Simulation summary

Ta$_{2}$Ru$_{5}$As [Pbam, no. 55] by r2SCAN meta-GGA → atomic volume 15 Å^3/atom
In$_{2}$Cu$_{2}$Hf$_{2}$SeS$_{5}$ [Pm, no. 6] by r2SCAN meta-GGA → formation energy per atom -1.1 eV/atom
HfZrN$_{2}$O [I4mm, no. 107], (100) slab, t$_{film}$ = 6.0 Å by MACE-MPA-0 (machine-learned potential) → γ$_{surf}$ 1.1 J/m^2
Co2FeSi [Fm-3m], Ni substituting for Si, 1 in 8 by DFT (PBEsol) → DOS within ~0.4 eV of E$_{F}$ 0.928 states/eV per atom, spin polarization near the Fermi level -56.55 %, total spin magnetic moment of the cell 42.06 μB, maximum site-projected spin moment 2.744 μB
Au$_{6}$Ag$_{2}$Ge [Cmmm, no. 65] by TM (remark: doubtful: it includes the strain energy of another functional's geometry) → formation energy per atom 0.0 eV/atom
YbRu2Ge2 [I4/mmm], (100) surface, 10.5 Å film by HSEsol (remark: doubtful: it includes the strain energy of another functional's geometry) → γ$_{surf}$ 2.0 J/m^2
InGa$_{2}$P$_{2}$Sb [Imm2, no. 44], Ge$_\text{P}$ (next to 4 Ga), 1/10 substitution by r2SCAN meta-GGA → substitution energy E$_{sub}$ 0.9 eV
KGdS$_{2}$ [R$\bar{3}$m, no. 166], (11$\bar{2}$0) slab, t$_{film}$ = 8.1 Å by PBEsol+U → maximum site-projected spin moment 6.884 μB
GaAl$_{3}$N$_{2}$P$_{2}$ [P3m1, no. 156] by DFT (PBEsol) → elastic constant C$_{44}$ 42.66 GPa, Voigt-Reuss-Hill Poisson ratio ν$_{VRH}$ 0.304, empirical-model Hv 7.766 GPa, polycrystalline longitudinal sound velocity 7.475 km/s, shear sound speed (polycrystalline) 3.965 km/s, Θ$_{D}$ (elastic) 531.8 K
BaV2CoO8 [P-3], (11-20) surface, 7.7 Å film by DFT (PBEsol) → E$_{vac}$ − E$_{F}$ 6.3 eV
Ba$_{2}$SnPbRh$_{2}$Ge$_{4}$ [Amm2, no. 38] by PET-OMat-S (machine-learned potential) → B$_{0}$ 67 GPa
Ta2Mo3 [R-3m], (0001) surface, 18.5 Å film by DFT (PBEsol) → γ$_{surf}$ 3.7 J/m^2
Be$_{6}$SeS$_{5}$ [P31m, no. 157] by rev-vdW-DF2 → theoretical electronic band gap 3.4 eV
Cd$_{3}$Zn$_{2}$S$_{5}$ [Imm2, no. 44], (100) slab, t$_{film}$ = 7.9 Å by HSE12s → ionization energy 6.7 eV
NaLi$_{2}$Rh$_{3}$S$_{6}$ [R$\bar{3}$, no. 148] by HSE12s → theoretical electronic band gap 2.3 eV
HfPd$_{2}$Cu [Pmmn, no. 59], (100) slab, t$_{film}$ = 4.5 Å by r2SCAN meta-GGA → ⟨d$_{NN}$⟩ 2.608 Å, extent of the slab's atomic coordinates along the surface normal 2.913 Å, shortest interatomic contact 2.568 Å